crystal & symmetry & case & method & remark & result & measured \\
\hline
orthorhombic LaLuPt$_2$ & Amm2 & - & DFT (PBEsol) & - & formation energy -1.14 eV atom⁻¹ & - \\
delafossite YCuO$_2$ & R$\bar{3}$m & shear strain of +1.5% between the [11$\bar{2}$0] and [1$\bar{1}$00] directions & HSEsol & - & computed minimum direct band gap 3.998 eV & - \\
tetragonal MgPd$_5$As & P4/mmm & - & DFT (r2SCAN) & - & D(E) averaged from about 0.2 eV below to about 0.2 eV above E$_F$ 0.312 states/eV per atom & - \\
YNi2Ga & R-3m & - & r2SCAN-L & - & D(E) averaged from about 0.2 eV below to about 0.2 eV above E$_F$ 0.600 states/eV per atom; mean carrier speed at the Fermi energy 4.962 10⁵ m/s & - \\
trigonal InPt$_2$Te$_3$ & P$\bar{3}$m1 & - & DFT (PBEsol) & - & formation energy -0.24 eV atom⁻¹ & - \\
Sn4S7Se & R3m & - & DFT (r2SCAN) & - & effective mass of electrons 0.41 m_e & - \\
tetragonal Ta$_5$V & P4/mmm & uniaxially strained by +1.5% along [110] & DFT (r2SCAN) & - & volume per atom 17.4 Å³/atom & - \\
trigonal MgZn$_5$Se$_6$ & P3m1 & with the lattice vectors of MgZn$_5$S$_6$ & DFT (r2SCAN) & - & wavenumber of the lowest-lying optical phonon at the Brillouin zone centre (negative if imaginary) 17.44 1/cm; mean electronic dielectric constant ε$_∞$ 5.960; directionally averaged long-wavelength refractive index 2.441; optical birefringence (extraordinary minus ordinary) -0.016 & - \\
Cu5Si & Cmmm & - & hybrid DFT (HSE06) & without LO-TO splitting & highest Γ-point phonon frequency 261 1/cm & - \\
TiAl3-type Pd3In & I4/mmm & - & AM05 & - & D(E) averaged from about 0.2 eV below to about 0.2 eV above E$_F$ 0.433 states/eV per atom; mean carrier speed at the Fermi energy 6.086 10⁵ m/s & - \\
orthorhombic HfNi$_5$ & Cmmm & biaxial ε$_∥$ = +3%, (100) plane & rev-vdW-DF2 & doubtful: the average over energy may be far from the value at the Fermi level itself, and can even change the other way & D(E) averaged from about 0.2 eV below to about 0.2 eV above E$_F$ 1.020 states/eV per atom & - \\
orthorhombic ordered Sn$_{0.125}$Si$_{0.875}$ & Amm2 & uniaxially strained by +0.75% along [001] & B3PW91 & - & computed bandgap energy 1.25 eV & - \\
wurtzite MgSe & P63mc & +2.25% uniaxial strain along [1-100], other dimensions held & ωB97X & - & computed bandgap energy 7.85 eV & unstrained MgSe (zinc blende, F-43m): band gap = 4.05 eV (300 K) \\
orthorhombic RaMg$_2$SeS$_2$ & Immm & - & DFT (PBEsol) & - & direction-averaged hole mass m$_h$ (harmonic mean) 0.407 m_e; G$_H$ 29.14 GPa; Hill-averaged Young's modulus 74.01 GPa; isotropic Poisson ratio (VRH) 0.270; longitudinal sound velocity v$_l$ (polycrystalline) 4.411 km/s & - \\
cubic Ru$_2$Si & Fm$\bar{3}$m & - & HSEsol & - & D(E) averaged from about 0.2 eV below to about 0.2 eV above E$_F$ 0.806 states/eV per atom; mean carrier speed at the Fermi energy 6.534 10⁵ m/s & - \\
ZrAuIn & F-43m & -2.25% biaxial strain in the (111) plane, other dimensions held & DFT-LDA & - & E$_{strain}$ 23.58 meV atom⁻¹; average in-plane stress (σ$_{xx}$ + σ$_{yy}$)/2 (tensile > 0) -7.769 GPa & - \\
orthorhombic CaYGaSi & Amm2 & - & DFT (r2SCAN) & - & formation energy -0.71 eV atom⁻¹ & - \\
trigonal rubidium hexachlorohafnate (Rb$_2$HfCl$_6$) & P$\bar{3}$m1 & with the lattice vectors of Rb$_2$TiCl$_6$ & DFT (r2SCAN) & - & static ε$_r$ 7.2 & - \\
rhombohedral MgNbI$_4$ & R$\bar{3}$m & - & DFT (PBEsol) & - & D(E) averaged from about 0.2 eV below to about 0.2 eV above E$_F$ 0.466 states/eV per atom & - \\
BaCu2Al & R-3m & - & DFT (PBEsol) & - & wavenumber of the lowest-lying optical phonon at the Brillouin zone centre (negative if imaginary) 56.83 1/cm & - \\
LaYAuZn & F-43m & - & SOGGA & - & formation energy -0.49 eV atom⁻¹ & - \\
orthorhombic TiNb$_2$ & Cmmm & - & DFT (r2SCAN) & - & wavenumber of the lowest-lying optical phonon at the Brillouin zone centre (negative if imaginary) 93.55 1/cm & - \\
trigonal SnPbS$_4$ & P3m1 & SL with (m, n) = (1, 1) & rev-vdW-DF2 & - & largest normal-mode wavenumber at the simulation cell's Brillouin-zone center 316.5 1/cm & - \\
Ta2VSi2C5 & P3m1 & - & hybrid DFT (HSE06) & - & D(E) averaged from about 0.2 eV below to about 0.2 eV above E$_F$ 0.254 states/eV per atom & - \\